First-principles data

CdHg₆SeTe₆ [No. 44] by Stillinger-Weber (force field) => VRH shear modulus G 15.80 GPa, VRH-averaged elastic modulus E 42.30 GPa, VRH Poisson's ratio 0.338, longitudinal wave velocity of the polycrystalline aggregate 2.879 km/s, polycrystalline transverse sound velocity 1.423 km/s, Debye temperature from elastic wave velocities 148.5 K
KAgO₂ [No. 47], neutral Ag vacancy, 32-atom simulation cell by HSE (remark: doubtful) => calculated largest gap near E_F 0.890 eV